| formula | symmetry | theory | result |
|---|---|---|---|
| Fe2Sc3Ge3 | Cmcm | r²SCAN | ΔHf -0.62 eV/atom |
| CaIn2Sb2 | R-3m | r2SCAN+rVV10 | theoretical density 5.37 g/cm^3; signed distance to the hull of all other phases (positive above) -13 meV per atom; cohesive energy of the solid 3.19 eV/atom; density of states at the Fermi level 0.04 per eV per atom |